First-principles data

r²SCAN+rVV10 predicts that MgGa2Se4 in R-3m has a F_vib(50 K) of 31 meV/atom, a F_vib(100 K) of 26 meV/atom, a F_vib(200 K) of 6 meV/atom, a F_vib(298 K) of -25 meV/atom, a F_vib(600 K) of -163 meV/atom and a F_vib(1000 K) of -405 meV/atom. r²SCAN+rVV10 gives monoclinic InSb₂S₄Cl in C2/m a F_vib(50 K) of 32 meV/atom, a F_vib(100 K) of 27 meV/atom, a F_vib(200 K) of 7 meV/atom, a F_vib(298 K) of -24 meV/atom, a F_vib(600 K) of -162 meV/atom and a F_vib(1000 K) of -403 meV/atom. r²SCAN predicts that vlodavetsite (Ca₂Al(SO₄)₂ClF₂·4H₂O) has a F_vib(50 K) of 148 meV/atom, a F_vib(100 K) of 147 meV/atom, a F_vib(200 K) of 139 meV/atom, a F_vib(298 K) of 125 meV/atom, a F_vib(600 K) of 56 meV/atom and a F_vib(1000 K) of -81 meV/atom. r²SCAN+rVV10 predicts that BaGa2Se4 in Cccm has a F_vib(50 K) of 26 meV/atom, a F_vib(100 K) of 20 meV/atom, a F_vib(200 K) of -4 meV/atom, a F_vib(298 K) of -39 meV/atom, a F_vib(600 K) of -190 meV/atom and a F_vib(1000 K) of -450 meV/atom. r²SCAN gives orthorhombic Cu₂SnSeS₂ in Cmc2₁ a F_vib(50 K) of 31 meV/atom, a F_vib(100 K) of 26 meV/atom, a F_vib(200 K) of 5 meV/atom, a F_vib(298 K) of -27 meV/atom, a F_vib(600 K) of -167 meV/atom and a F_vib(1000 K) of -412 meV/atom. r²SCAN predicts that orthorhombic BaGa₂O₃S in Imm2 has a F_vib(50 K) of 55 meV/atom, a F_vib(100 K) of 52 meV/atom, a F_vib(200 K) of 38 meV/atom, a F_vib(298 K) of 16 meV/atom, a F_vib(600 K) of -91 meV/atom and a F_vib(1000 K) of -289 meV/atom. r²SCAN+rVV10 gives monoclinic Cs₂NaLi₂I₅ in C2/m a F_vib(50 K) of 17 meV/atom, a F_vib(100 K) of 7 meV/atom, a F_vib(200 K) of -27 meV/atom, a F_vib(298 K) of -73 meV/atom, a F_vib(600 K) of -257 meV/atom and a F_vib(1000 K) of -562 meV/atom. r²SCAN+rVV10 predicts that orthorhombic CaGa₂Te₄ in Cccm has a F_vib(50 K) of 21 meV/atom, a F_vib(100 K) of 14 meV/atom, a F_vib(200 K) of -13 meV/atom, a F_vib(298 K) of -51 meV/atom, a F_vib(600 K) of -214 meV/atom and a F_vib(1000 K) of -489 meV/atom. r²SCAN predicts that monoclinic AuCrS₄ in P2/m has a F_vib(50 K) of 44 meV/atom, a F_vib(100 K) of 42 meV/atom, a F_vib(200 K) of 28 meV/atom, a F_vib(298 K) of 5 meV/atom, a F_vib(600 K) of -105 meV/atom and a F_vib(1000 K) of -311 meV/atom. r²SCAN+U+rVV10 gives triclinic VCl₃ in P1̄ a F_vib(50 K) of 38 meV/atom, a F_vib(100 K) of 35 meV/atom, a F_vib(200 K) of 19 meV/atom, a F_vib(298 K) of -8 meV/atom, a F_vib(600 K) of -129 meV/atom and a F_vib(1000 K) of -350 meV/atom. r²SCAN gives orthorhombic Ba₂VN₃ in Cmce a F_vib(50 K) of 57 meV/atom, a F_vib(100 K) of 54 meV/atom, a F_vib(200 K) of 39 meV/atom, a F_vib(298 K) of 17 meV/atom, a F_vib(600 K) of -91 meV/atom and a F_vib(1000 K) of -290 meV/atom. r²SCAN+rVV10 predicts that orthorhombic BaPdSe₂ in Cmcm has a F_vib(50 K) of 21 meV/atom, a F_vib(100 K) of 15 meV/atom, a F_vib(200 K) of -12 meV/atom, a F_vib(298 K) of -51 meV/atom, a F_vib(600 K) of -213 meV/atom and a F_vib(1000 K) of -487 meV/atom. r²SCAN predicts that orthorhombic FeN₂ in Pnnm has a F_vib(50 K) of 93 meV/atom, a F_vib(100 K) of 93 meV/atom, a F_vib(200 K) of 89 meV/atom, a F_vib(298 K) of 80 meV/atom, a F_vib(600 K) of 20 meV/atom and a F_vib(1000 K) of -111 meV/atom. r²SCAN predicts that rhombohedral CaZn₂TeO₆ in R3 has a F_vib(50 K) of 65 meV/atom, a F_vib(100 K) of 63 meV/atom, a F_vib(200 K) of 53 meV/atom, a F_vib(298 K) of 35 meV/atom, a F_vib(600 K) of -55 meV/atom and a F_vib(1000 K) of -230 meV/atom. r²SCAN+U+rVV10 gives high-temperature monoclinic CrI₃ a F_vib(50 K) of 20 meV/atom, a F_vib(100 K) of 13 meV/atom, a F_vib(200 K) of -15 meV/atom, a F_vib(298 K) of -56 meV/atom, a F_vib(600 K) of -222 meV/atom and a F_vib(1000 K) of -503 meV/atom. r²SCAN gives orthorhombic Ca₂CdP₂ in Cmc2₁ a F_vib(50 K) of 33 meV/atom, a F_vib(100 K) of 30 meV/atom, a F_vib(200 K) of 12 meV/atom, a F_vib(298 K) of -16 meV/atom, a F_vib(600 K) of -145 meV/atom and a F_vib(1000 K) of -375 meV/atom. r²SCAN predicts that tetragonal Cu₂MgSiS₄ in I4̄2m has a F_vib(50 K) of 45 meV/atom, a F_vib(100 K) of 43 meV/atom, a F_vib(200 K) of 28 meV/atom, a F_vib(298 K) of 4 meV/atom, a F_vib(600 K) of -109 meV/atom and a F_vib(1000 K) of -316 meV/atom. r²SCAN gives EuCuTeO6 in P-31c a F_vib(50 K) of 68 meV/atom, a F_vib(100 K) of 66 meV/atom, a F_vib(200 K) of 57 meV/atom, a F_vib(298 K) of 41 meV/atom, a F_vib(600 K) of -44 meV/atom and a F_vib(1000 K) of -212 meV/atom. r²SCAN+rVV10 gives triclinic C₁₆H₁₂N₂O₂ in P1̄ a F_vib(50 K) of 211 meV/atom, a F_vib(100 K) of 210 meV/atom, a F_vib(200 K) of 205 meV/atom, a F_vib(298 K) of 198 meV/atom, a F_vib(600 K) of 157 meV/atom and a F_vib(1000 K) of 67 meV/atom. r²SCAN+U predicts that rhombohedral Ba₃NiO₄ in R3̄ has a F_vib(50 K) of 39 meV/atom, a F_vib(100 K) of 35 meV/atom, a F_vib(200 K) of 17 meV/atom, a F_vib(298 K) of -12 meV/atom, a F_vib(600 K) of -139 meV/atom and a F_vib(1000 K) of -367 meV/atom. r²SCAN+U gives orthorhombic SrCaCrF₇ in Pnma a F_vib(50 K) of 50 meV/atom, a F_vib(100 K) of 48 meV/atom, a F_vib(200 K) of 35 meV/atom, a F_vib(298 K) of 14 meV/atom, a F_vib(600 K) of -91 meV/atom and a F_vib(1000 K) of -287 meV/atom. r²SCAN predicts that half-Heusler ZrIrAs in F4̄3m has a F_vib(50 K) of 31 meV/atom, a F_vib(100 K) of 28 meV/atom, a F_vib(200 K) of 10 meV/atom, a F_vib(298 K) of -19 meV/atom, a F_vib(600 K) of -151 meV/atom and a F_vib(1000 K) of -384 meV/atom. r²SCAN predicts that hexagonal Y₃CuSnS₇ in P6₃ has a F_vib(50 K) of 36 meV/atom, a F_vib(100 K) of 33 meV/atom, a F_vib(200 K) of 16 meV/atom, a F_vib(298 K) of -12 meV/atom, a F_vib(600 K) of -138 meV/atom and a F_vib(1000 K) of -364 meV/atom. r²SCAN predicts that hexagonal BaCa₂Y₆O₁₂ in P6̄ has a F_vib(50 K) of 54 meV/atom, a F_vib(100 K) of 52 meV/atom, a F_vib(200 K) of 41 meV/atom, a F_vib(298 K) of 22 meV/atom, a F_vib(600 K) of -75 meV/atom and a F_vib(1000 K) of -261 meV/atom. r²SCAN+U predicts that rhombohedral CrMoO₃ in R3̄ has a F_vib(50 K) of 73 meV/atom, a F_vib(100 K) of 72 meV/atom, a F_vib(200 K) of 66 meV/atom, a F_vib(298 K) of 54 meV/atom, a F_vib(600 K) of -20 meV/atom and a F_vib(1000 K) of -172 meV/atom. r²SCAN predicts that Sm3AgSiS7 in P63 has a F_vib(50 K) of 39 meV/atom, a F_vib(100 K) of 35 meV/atom, a F_vib(200 K) of 19 meV/atom, a F_vib(298 K) of -8 meV/atom, a F_vib(600 K) of -132 meV/atom and a F_vib(1000 K) of -354 meV/atom. r²SCAN+rVV10 gives K2CuNbSe4 in Fddd a F_vib(50 K) of 24 meV/atom, a F_vib(100 K) of 17 meV/atom, a F_vib(200 K) of -9 meV/atom, a F_vib(298 K) of -46 meV/atom, a F_vib(600 K) of -205 meV/atom and a F_vib(1000 K) of -474 meV/atom. r²SCAN+rVV10 gives orthorhombic CdSnAsP in I2₁2₁2₁ a F_vib(50 K) of 31 meV/atom, a F_vib(100 K) of 26 meV/atom, a F_vib(200 K) of 4 meV/atom, a F_vib(298 K) of -29 meV/atom, a F_vib(600 K) of -171 meV/atom and a F_vib(1000 K) of -418 meV/atom. r²SCAN predicts that CuMg2V2O8 in P21/c has a F_vib(50 K) of 75 meV/atom, a F_vib(100 K) of 74 meV/atom, a F_vib(200 K) of 67 meV/atom, a F_vib(298 K) of 53 meV/atom, a F_vib(600 K) of -24 meV/atom and a F_vib(1000 K) of -180 meV/atom. r²SCAN gives orthorhombic BaNiC₂ in Amm2 a F_vib(50 K) of 68 meV/atom, a F_vib(100 K) of 65 meV/atom, a F_vib(200 K) of 53 meV/atom, a F_vib(298 K) of 32 meV/atom, a F_vib(600 K) of -69 meV/atom and a F_vib(1000 K) of -257 meV/atom. r²SCAN gives Ti8ON7 in Fm-3m a F_vib(50 K) of 73 meV/atom, a F_vib(100 K) of 72 meV/atom, a F_vib(200 K) of 67 meV/atom, a F_vib(298 K) of 55 meV/atom, a F_vib(600 K) of -18 meV/atom and a F_vib(1000 K) of -169 meV/atom. r²SCAN+U predicts that MnTa2O6 in P42/mnm has a F_vib(50 K) of 66 meV/atom, a F_vib(100 K) of 64 meV/atom, a F_vib(200 K) of 55 meV/atom, a F_vib(298 K) of 38 meV/atom, a F_vib(600 K) of -51 meV/atom and a F_vib(1000 K) of -223 meV/atom.